Crystal	Symmetry	System	Method	Remark	Result
VTaO4	I41md, tetragonal	neutral missing oxygen atom (next to 2 Ta and 1 V), 36-atom supercell, elemental reference states	r2SCAN+D3(BJ)-ATM	doubtful: it includes the strain energy of another functional's geometry	formation energy 6.34 eV
RhSn4 (001)	I41/acd, tetragonal	5.8 Å thick film	HSE	doubtful: it includes the strain energy of another functional's geometry	surface formation energy 0.55 J/m^2
HfRh2Co	P4/mmm, tetragonal	neutral cobalt-on-hafnium antisite, 32-atom supercell, elemental reference states	rMS-RPBEl	doubtful: it includes the strain energy of another functional's geometry	formation energy 3.27 eV
Ba5ZnIn2	-	(010) surface slab, ≈7-Å-thick layer with the outermost Ba substituted by Sr, indices in the ordered crystal's lattice basis	GGA-PBEsol	-	nearest-neighbor distance averaged over all atoms 3.435 angstrom; separation of the outermost nuclei along the surface normal 6.013 angstrom; distance from a substituent to the closest unsubstituted atom of the slab 3.346 angstrom
ordered In0.5Ga0.5Se	R3m, rhombohedral	aluminum substituting for gallium (site 1 of 2), substitution level 1/8	HSE06+D3(BJ)	-	computed widest gap in the density of states around EF 1.398 eV; computed energy separation between the highest filled and lowest empty states 1.398 eV
Sr3NBi (11-20)	P63/mmc, hexagonal	10.9 Å thick film	GGA-PBEsol	-	vacuum work function 2.45 eV
TaV2Ru	F-43m	(110) surface, 8.6 Å film	LDA	-	density of states N(E) averaged over approximately EF ± 0.2 eV 1.113 states/eV per atom
PtNi2Si4 (11-20)	R-3m, rhombohedral	7.3 Å thick film	SCAN+rVV10	doubtful	density of states N(E) averaged over approximately EF ± 0.2 eV 0.395 states/eV per atom
Nb2MoCo	P4/mmm, tetragonal	-	PBEsol+DMFT	-	largest paramagnetic-state d-shell local moment at long times 0.545 μ_B; highest instantaneous on-site magnetic moment of the d electrons 1.730 μ_B; effective mass enhancement 1.559
W3Mo3Al2	Pmm2	V substituting for W (site 1 of 2), 1 in 12	HSE	-	substitution energy -0.51 eV
Sr2Cu2ZnO2S2 (100)	I4/mmm, tetragonal	4.0 Å thick film	r²SCAN	-	surface formation energy 0.84 J/m^2
ordered RhAsTe0.75Se0.25	R3, rhombohedral	-	PET-OMAD-S (machine-learned potential)	-	transverse elastic wave velocity in the polycrystal 2.826 km/s; θD^el 350.9 K